DFT results

- Sr$_2$Cu(BO$_3$)$_2$ in P2$_1$/c: r2SCAN and HSE06 electronic part of the relative permittivity (ε$_{el}$) 3.05, phonon contribution to the static permittivity 4.79, refraction index 1.75, birefringence Δn 0.085, electronic zero-frequency reflectivity R(0) 0.074, electronic contribution to the polarizability 13.1 Å³ per formula unit
- MgCoGaO4 in P4122, at 600 K: r2SCAN+U median mean free path of heat-carrying phonons 75 nm, median heat-carrier speed 4.3 km s⁻¹, median heat-carrier lifetime 17 ps
- Y$_3$AlO$_6$ in R-3, for T = 300 K: r2SCAN median mean free path of heat-carrying phonons 74 nm, median heat-carrier speed 3.6 km s⁻¹, median heat-carrier lifetime 17 ps
- Cu$_3$VSeS$_3$ in R3m, mobile holes (h⁺): r2SCAN + spin-orbit coupling (remark: The undoped crystal's own electrons and holes change the coefficient by 10 μV/K or more up to 10¹⁸ per cm³ at 900 K, and the second set's often at heavier doping and lower temperature too. Those values hang on the gap, and on giving electrons and holes the same relaxation time. r2SCAN usually makes a gap too narrow. HSE06 gives these bands a gap of 1.88 eV) max. power factor/τ (T = 300 K) 15 ×10¹⁰ W/(m K² s), max. power factor/τ (T = 600 K) 40 ×10¹⁰ W/(m K² s), max. power factor/τ (T = 900 K) 58 ×10¹⁰ W/(m K² s)
- Cu$_3$PO$_4$ in P-3m1, conduction electrons: HSE06 + spin-orbit coupling S at carrier concentration 1e+18 cm⁻³ and T = 600 K -621 μV/K, S at carrier concentration 1e+19 cm⁻³ and T = 600 K -423 μV/K, S at carrier concentration 1e+20 cm⁻³ and T = 600 K -230 μV/K, S at carrier concentration 1e+21 cm⁻³ and T = 600 K -60 μV/K
- LaSb$_3$O$_9$ in Cmcm, for T = 300 K: r2SCAN grain-interior phonon thermal conductivity parallel to a at 100 nm grain size 5.8 W m-1 K-1, lattice thermal conductivity along the b axis within a single 100 nm grain 4.5 W m-1 K-1, lattice thermal conductivity κ$_L$ of an individual 100 nm crystallite along the c axis 3.8 W m-1 K-1
- Al$_2$TeS$_4$ in I4/m, for T = 600 K: r2SCAN frequency ω at which the normalized cumulative κ$_L$ reaches 50% 51 cm-1, frequency ω at which the normalized cumulative κ$_L$ reaches 90% 199 cm-1
- Sr2Pb3 in P4/mbm: PBEsol + spin-orbit coupling resistivity ρ at 300 K 86.0 μΩ·cm
- Ta$_2$Te in P4/nmm: r2SCAN+rVV10 pressure coefficient of the highest-frequency mode 1.9 cm-1/GPa, mode Grüneisen parameter of the highest-frequency phonon 0.62, γ$_{min}$ for phonon modes with ω ≥ 50 cm-1 0.46, K$_0$ 61 GPa
- PtSnO$_4$ in I4$_1$md, mobile holes (h⁺): HSE06 + spin-orbit coupling S at carrier concentration 1e+18 cm⁻³ and T = 900 K 826 μV/K, S at carrier concentration 1e+19 cm⁻³ and T = 900 K 628 μV/K, S at carrier concentration 1e+20 cm⁻³ and T = 900 K 430 μV/K, S at carrier concentration 1e+21 cm⁻³ and T = 900 K 232 μV/K
- HfGeO$_4$ in I4$_1$/a, conduction electrons: HSE06 + spin-orbit coupling S at carrier concentration 1e+18 cm⁻³ and T = 900 K -747 μV/K, S at carrier concentration 1e+19 cm⁻³ and T = 900 K -549 μV/K, S at carrier concentration 1e+20 cm⁻³ and T = 900 K -352 μV/K, S at carrier concentration 1e+21 cm⁻³ and T = 900 K -164 μV/K
- RbErS$_2$ in R-3m, conduction electrons: HSE06 max. power factor/τ (T = 300 K) 12 ×10¹⁰ W/(m K² s), max. power factor/τ (T = 600 K) 33 ×10¹⁰ W/(m K² s), max. power factor/τ (T = 900 K) 60 ×10¹⁰ W/(m K² s)
- chalcopyrite CuFeS$_2$: r2SCAN and HSE06 maximum longitudinal piezoelectric stress coefficient 0.01 C/m2, longitudinal piezoelectric d constant maximised over direction 0.2 pC/N, maximum shear piezoelectric response d$_{shear}$ 2.5 pC/N, magnitude of d$_h$ 0.0 pC/N, max. longitudinal piezo voltage constant g 1.3 mV m/N, highest thickness coupling coefficient k_t² 0.0 %
- BaZrF6 in Cmme, holes: r2SCAN + spin-orbit coupling S at carrier concentration 1e+18 cm⁻³ and T = 900 K 864 μV/K, S at carrier concentration 1e+19 cm⁻³ and T = 900 K 665 μV/K, S at carrier concentration 1e+20 cm⁻³ and T = 900 K 467 μV/K, S at carrier concentration 1e+21 cm⁻³ and T = 900 K 271 μV/K
- KNbS2 in P63/mmc, electrons: HSE06 + spin-orbit coupling S at carrier concentration 1e+18 cm⁻³ and T = 900 K -751 μV/K, S at carrier concentration 1e+19 cm⁻³ and T = 900 K -558 μV/K, S at carrier concentration 1e+20 cm⁻³ and T = 900 K -360 μV/K, S at carrier concentration 1e+21 cm⁻³ and T = 900 K -169 μV/K
- Zn$_3$TeSe$_2$ in Cc: r2SCAN powder d$_{eff}$ 25.7 pm/V, d$_{max}$ for E(2ω) ∥ E(ω) 35.3 pm/V, Miller's rule coefficient Δ 0.122 pm/V